Simulation summary

compound; symmetry; system; method; remark; result
SnHgSe2; R3m; -; DFT-HSE06; -; calculated direct gap Eg,dir 0.699 eV
NbNi8; -; (100) film, about 11 Å thick ({110} on the underlying cubic axes), with Co for the outermost Ni; DFT-r2SCAN; -; "density of electronic states g(E) within roughly 0.2 eV on either side of the Fermi level 0.786 states/eV per atom; near-EF spin polarization -59.17 %; largest atomic spin magnetic moment 2.054 μB"
Ca5As4P4; C2/m; -; DFT-r2SCAN; -; "cell length a 7.038 Å; b 12.19 Å; unit-cell edge length c 7.626 Å"
SrGe2P2; R-3m; sheet, 2 layers; HISS; -; calculated direct gap Eg,dir 0.652 eV
CaLaPdCu; F-43m; Lu replacing La, substituted fraction x = 1/8; DFT-PBEsol; -; density of electronic states g(E) within roughly 0.4 eV on either side of the Fermi level 0.630 states/eV per atom
ordered Ga0.875Al0.125Te0.25Se0.75; P3m1; In replacing Ga (site 3 of 7), substituted fraction x = 1/28; DFT (LDA); doubtful: it includes the strain energy of another functional's geometry; substitution energy 0.19 eV
MnVSb2O8; Cmmm; -; DFT-PBEsol; without LO-TO splitting; maximum zone-center phonon frequency (no LO-TO splitting) 606 cm-1
Cd4Hg2Se5Te; P3m1; neutral H at an interstitial site, 48-atom supercell, referenced to the pure elements; r2SCAN+SOC; doubtful: it includes the strain energy of another functional's geometry; defect formation energy 1.44 eV
(110)-oriented AuSn4Sb2 surface; C2/m; 7.9 Å thick film; DFT-r2SCAN; -; electron work function 4.59 eV
(10-11)-oriented SrAg2Te2 surface; P-3m1; 10.6 Å thick film; DFT-r2SCAN; -; VBM depth below vacuum 4.56 eV
LaYO2; -; (11-20) film, thickness: approx. 13 Å, indexing: ordered cell, substitution: Lu for outermost La; DFT-PBEsol; -; calculated band-gap energy 0.00 eV
SrMg6Au4; P-6m2; neutral O at an interstitial site, 33-atom supercell; MGGAC; -; density of electronic states g(E) within roughly 0.4 eV on either side of the Fermi level 0.381 states/eV per atom
FeMn2S4; Cm; neutral vacancy on the S sublattice (site 3 of 3), 28-atom supercell; PBEsol+DMFT; -; "largest paramagnetic-state d-shell local moment at long times 4.188 μB; max. instantaneous d moment 4.261 μB"
Y2ScAlO6; R-3; (11-20) surface, 5.5 Å film; N12; -; VBM depth below vacuum 5.85 eV
Ga2AlBAs4; R3m; -; DFT-r2SCAN; -; calculated direct gap Eg,dir 0.378 eV
Au7Ag2; P-31m; Cd replacing Au (next to 6 Ag and 6 Au), substituted fraction x = 1/21; DFT-r2SCAN; doubtful; density of electronic states g(E) within roughly 0.4 eV on either side of the Fermi level 0.280 states/eV per atom
(100)-oriented TaSn2 surface; Fddd; 7.0 Å thick film; DFT-HSE06; -; electron work function 4.17 eV
ScVB4; P6/mmm; -; DFT-PBEsol; -; formation energy from the elements -0.90 eV per atom
Ba4BiSe2; I41/amd; I replacing Se, substituted fraction x = 1/8; PET-OMAD-S (machine-learned potential); -; substitution energy 1.26 eV
CoAu2CuSn4; P3m1; neutral Cu antisite on the Au site (next to 1 Au, 1 Cu and 6 Sn), 32-atom supercell, referenced to the pure elements; DFT-r2SCAN; -; defect formation energy 0.39 eV
Rh2PdAl3; P4/mmm; Hg substituting for Al (8-fold site), 16.7% Hg; DFT-r2SCAN; -; "cell length a 2.952 Å; unit-cell edge length c 9.813 Å; average of the 8 shortest interatomic distances from the doping site 2.782 Å; volumetric strain based on volume per atom 5.020 %"
Ba3Rh2BiO9; P-3m1; neutral O vacancy (next to 1 Rh), 30-atom cell, from the pure elements; DFT-r2SCAN; -; defect formation energy 2.11 eV
(100)-oriented NbRhNi surface; Amm2; 5.8 Å thick film; r2SCAN+rVV10; -; density of electronic states g(E) within roughly 0.2 eV on either side of the Fermi level 0.656 states/eV per atom
(010)-oriented Ga2AlPAs2 surface; Imm2; 5.9 Å thick film; DFT-HSE06; -; EA 4.82 eV
Pb3SnS4; Amm2; neutral Sn antisite on the S site (next to 5 Pb), 24-atom supercell, referenced to the pure elements; rev-vdW-DF2; -; defect formation energy 3.14 eV
SrTa2Nb2O6; P4/mmm; neutral O vacancy (2-fold site), 33-atom cell; DFT-r2SCAN; -; density of electronic states g(E) within roughly 0.4 eV on either side of the Fermi level 0.259 states/eV per atom
Mg5ZnGe3O12; P1; -; DFT-r2SCAN; -; "maximum phonon frequency at Γ (simulation cell) 821.9 cm-1; Zn2GeO4–Mg2GeO4 mixing energy (R-3 endmembers as reference) -1.029 meV atom⁻¹"
SrAg2BiF8; P-1; neutral vacancy on the Ag sublattice, 36-atom supercell, referenced to the pure elements; DFT-HSE06; doubtful: it includes the strain energy of another functional's geometry; defect formation energy 2.22 eV
Pd2P; Fm-3m; Pt substituting for Pd, 1 in 16; DFT-r2SCAN; -; density of electronic states g(E) within roughly 0.4 eV on either side of the Fermi level 0.636 states/eV per atom
(100)-oriented Cs2UO4 surface; I4/mmm; 8.7 Å thick film; PBEsol+U; -; E_surf 0.48 J/m2
BaIr2Sn2; I4/mmm; neutral vacancy on the Ba sublattice, 25-atom supercell; MS-B86bl; -; density of electronic states g(E) within roughly 0.4 eV on either side of the Fermi level 0.362 states/eV per atom
BiSb11Te12; P-3m1; middle impurity pair; MS-B86bl; doubtful: it includes the strain energy of another functional's geometry; energy of the pair relative to the two isolated defects -0.001 eV